{"formula": "orthorhombic SnReS4", "sg": "Pmma", "case": "ultrathin sheet, 2 layers thick", "xc": "r2SCAN+rVV10", "N(E) within ~0.2 eV of EF [states/eV per atom]": 0.389}
{"formula": "MgAg3Ga3", "sg": "R-3m", "case": "(10-11) surface, 12.6 Å film", "xc": "HSEsol", "remark": "doubtful", "N(E) within ~0.2 eV of EF [states/eV per atom]": 0.234}
{"formula": "PtVMoSe6", "sg": "Cm", "case": "sheet, 1 layer", "xc": "r2SCAN+rVV10+SOC", "N(E) within ~0.2 eV of EF [states/eV per atom]": 0.428}
{"formula": "rhombohedral tin sesquiselenide", "sg": "R-3c", "xc": "r²SCAN", "N(E) within ~0.2 eV of EF [states/eV per atom]": 0.570}
{"formula": "orthorhombic GeSiCSn", "sg": "Pmm2", "xc": "HSE12s", "N(E) within ~0.2 eV of EF [states/eV per atom]": 0.110}
{"formula": "orthorhombic Fe2Ni(100)", "sg": "Pnma", "case": "film thickness 10.0 Å", "xc": "r²SCAN", "N(E) within ~0.2 eV of EF [states/eV per atom]": 0.715, "spin polarisation near the Fermi level [%]": -60.56, "largest on-site spin moment [μB]": 3.168}
{"formula": "tetragonal Zr4CoNi(100)", "sg": "I422", "case": "film thickness 6.3 Å", "xc": "r²SCAN", "N(E) within ~0.2 eV of EF [states/eV per atom]": 1.225}
{"formula": "tetragonal Ti2Nb2CN3", "sg": "P4mm", "xc": "N12", "N(E) within ~0.2 eV of EF [states/eV per atom]": 0.440}
{"formula": "monoclinic NiV2Se4(010)", "sg": "C2/m", "case": "film thickness 6.7 Å", "xc": "PBEsol", "N(E) within ~0.2 eV of EF [states/eV per atom]": 0.844}
{"formula": "monoclinic Na2TiNi2S4", "sg": "C2/m", "xc": "HSE06", "N(E) within ~0.2 eV of EF [states/eV per atom]": 0.318}
{"formula": "tetragonal Sc3RhNi2", "sg": "P4/mmm", "xc": "r²SCAN", "N(E) within ~0.2 eV of EF [states/eV per atom]": 0.510}
{"formula": "tetragonal La2AuGe", "sg": "P4/mmm", "xc": "HSE06", "N(E) within ~0.2 eV of EF [states/eV per atom]": 0.617, "mean magnitude of the group velocity on the Fermi surface [10⁵ m/s]": 4.516}
{"formula": "monoclinic vanadium trioxide(100)", "sg": "C2/m", "case": "film thickness 9.9 Å", "xc": "r²SCAN", "N(E) within ~0.2 eV of EF [states/eV per atom]": 0.488}
{"formula": "Cs4CaF5", "sg": "I4/m", "case": "(001) surface, 9.0 Å film", "xc": "GAM", "N(E) within ~0.2 eV of EF [states/eV per atom]": 0.271}
{"formula": "ScGa", "sg": "Cmcm", "case": "(100) surface, 4.0 Å film", "xc": "PBEsol", "N(E) within ~0.2 eV of EF [states/eV per atom]": 1.499}
{"formula": "TiPd", "sg": "P21/m", "case": "(010) surface, 6.8 Å film", "xc": "PBEsol", "N(E) within ~0.2 eV of EF [states/eV per atom]": 1.613}
{"formula": "cubic ScPt2In(110)", "sg": "Fm-3m", "case": "film thickness 11.5 Å", "xc": "HSE06", "remark": "doubtful", "N(E) within ~0.2 eV of EF [states/eV per atom]": 0.344}
{"formula": "tetragonal Hf2MnIr", "sg": "P4/mmm", "xc": "HSE06", "remark": "doubtful", "N(E) within ~0.2 eV of EF [states/eV per atom]": 0.205, "mean magnitude of the group velocity on the Fermi surface [10⁵ m/s]": 4.448}
{"formula": "trigonal Sr2NiCu3Si2(11-20)", "sg": "P3m1", "case": "film thickness 6.1 Å", "xc": "WC", "N(E) within ~0.2 eV of EF [states/eV per atom]": 0.679}
{"formula": "orthorhombic BaSr2Ga2Si2", "sg": "Immm", "xc": "HSE06", "N(E) within ~0.2 eV of EF [states/eV per atom]": 0.240}
{"formula": "rhombohedral TaNi3(0001)", "sg": "R-3m", "case": "film thickness 19.2 Å", "xc": "HISS", "N(E) within ~0.2 eV of EF [states/eV per atom]": 0.249}
{"formula": "tetragonal CaIr2In7(100)", "sg": "I4/mmm", "case": "film thickness 9.1 Å", "xc": "r²SCAN", "N(E) within ~0.2 eV of EF [states/eV per atom]": 0.525}
{"formula": "orthorhombic CaPdNiAl5", "sg": "Imm2", "xc": "HSE06", "N(E) within ~0.2 eV of EF [states/eV per atom]": 0.268}
{"formula": "rhombohedral Sc2Pd3Sn2", "sg": "R3m", "xc": "HSE06", "N(E) within ~0.2 eV of EF [states/eV per atom]": 0.522}